First-principles data

rev-vdW-DF2//r²SCAN+rVV10 predicts that the reaction ZrCp(NMe2)3 → C11H22N3Zr* + H* (by C-H scission; ZrCp(NMe2)3 = (cyclopentadienyl)tris(dimethylamido)zirconium) at a full inhibitor layer of butanethiol (bound by BuSH → C4H9S* + ½ H2; 6.1 per nm²), less one molecule per cell, on bare W(110) (1.48 nm² cell) (remark: not checked against measurements; from a constrained structure, not a true saddle; the reference layer relaxed to a lower form) has a transition-state energy (relative to the separated reactants) of 4.74 eV, an activation barrier (from the adsorbed state) of 5.29 eV and a shift of the transition-state energy by the inhibitor (inhibited less uninhibited surface, each at its best site) of 7.70 eV.
optB88-vdW//r²SCAN+rVV10 gives the reaction [C6H5N]H* + LaCp3 → [C6H5N]La(C5H5)2* + CpH (LaCp3 = tris(cyclopentadienyl)lanthanum) at a full inhibitor layer of aniline (bound by aniline + OH* → C6H6N* + H2O; 4.2 per nm²), less one molecule per cell, on OH-terminated amorphous HfO2 (6.7 OH nm⁻²) (lateral cell area: 1.19 nm²) (remark: not checked against measurements; one patch of a glass that a learned potential made) a transition-state energy (relative to the separated reactants) of 0.50 eV, an activation barrier (from the adsorbed state) of 1.84 eV, a reaction energy (from the separated reactants to the adsorbed products) of 0.28 eV and a reaction energy (from the separated reactants to the separated products) of 0.05 eV.
optB88-vdW//r²SCAN+rVV10 gives the reaction HfCl4 → HfCl3* + Cl* at a full inhibitor layer of 1-hexene (bound by BuCHCH2 → C6H11* + ½ H2; 2.7 per nm²) on bare Cu(111) surface (lateral cell area: 1.48 nm²) (remark: not checked against measurements; the inhibitors move aside, over an unknown barrier; the top may be a constrained point on the way into the layer) a transition-state energy (relative to the separated reactants) of -0.55 eV and a shift of the transition-state energy by the inhibitor (inhibited less uninhibited surface, each at its best site) of 0.15 eV.
r²SCAN+rVV10 predicts that the reaction [C5H4N]* + Mo(cht)(CO)3 → [C5H4N]Mo(cht)(CO)2* + CO (Mo(cht)(CO)3 = tricarbonyl(cycloheptatriene)molybdenum) at a full inhibitor layer of pyridine (bound by pyridine → C5H4N* + ½ H2; 4.5 per nm²), less one molecule per cell, on bare TiN(100) (1.78 nm² cell) (remark: not checked against measurements; a spectator ligand has slipped on or left its metal) has a transition-state energy (relative to the separated reactants) of 2.14 eV and a reaction energy (from the separated reactants to the separated products) of 1.86 eV.
rev-vdW-DF2//r²SCAN+rVV10 predicts that the reaction Co(iPr-amd)2 → C16H33CoN4* + H* (by C-H scission; Co(iPr-amd)2 = bis(N,N'-diisopropylacetamidinato)cobalt) on bare Ru(0001) surface (lateral cell area: 1.57 nm²) (remark: r2SCAN+rVV10 missed its lab check on barriers) has a transition-state energy (relative to the separated reactants) of -3.52 eV.